With WC, we obtain for Sr3CaPd4P4 in Pmm2 (remark: doubtful: it includes the strain energy of another functional's geometry) an energy of mixing from CaPdP and SrPdP in the Pmc21 structure of 7.275 meV/atom.